DFT results

[SevenNet-0 (machine-learned potential)] Si3GeN4O2 (P1): volume = 12.6 Å³ per atom